| formula | space group | method | result |
|---|---|---|---|
| Co$_6$Ga$_5$Ge | Cmmm | r2SCAN | electron occupation of the 3d subshell per cobalt atom 8.0; E$_F$-referenced center of mass of the occupied Co 3d partial DOS -1.99 eV; electron occupation of the 4s subshell per gallium atom 1.0; E$_F$-referenced center of mass of the occupied Ga 4s partial DOS -7.98 eV; electron occupation of the 4p subshell per gallium atom 2.4; E$_F$-referenced center of mass of the occupied Ga 4p partial DOS -4.83 eV |
| CaNiPd | Imma | r2SCAN | reflectance at a wavelength of 450 nm 51 %; reflectance at a wavelength of 550 nm 53 %; reflectance at a wavelength of 633 nm 60 %; reflectance at a wavelength of 650 nm 60 % |